| Formula | Symmetry | Method | D(E) averaged from about 0.4 eV below to about 0.4 eV above EF [states/eV per atom] |
|---|---|---|---|
| Si3GeSn2 | P3m1 | DFT (LDA) | 0.057 |